DFT results

formula & system & method & remark & vertical level above valence band of In0.5Ga0.5As (charge -1 to -2) [eV] & relaxation energy after the vertical transition (charge -1 to -2) [eV] & vertical level above valence band of In0.5Ga0.5As (charge -2 to -1) [eV] & relaxation energy after the vertical transition (charge -2 to -1) [eV] & mass-weighted displacement ΔQ between the charge states (-1/-2) [amu^½ Å] \\
\hline
Ga on the As sublattice near the interface of an In0.5Ga0.5As film pseudomorphic to InP(001) & 9.6 Å into In0.5Ga0.5As from interface 2, local environment 2 Ga + 2 In & HSE & one site in one model; one charge is only metastable; this method missed its lab check & 0.99 & 0.23 & 0.55 & 0.22 & 4.2 \\